An H atom (neighbours Ga at 1.56 Å (which has 3 O); nearest O at 2.70 and 2.84 Å) at an O vacancy holding one H (charge 0; as H on metal; the missing O was bonded to 2 In and 1 Ga; nearest metals Ga at 1.7 Å, In at 2.7 Å, Zn at 3.3 Å, Ga at 3.3 Å and In at 3.4 Å) in underdense amorphous InGaZnO$_4$ of density 4.75 g/cm³ was studied in LAK on r2SCAN geometries (remark: a learned potential made the glass), where its net s spin on the atom (in its PAW sphere) equals 0.001 electrons.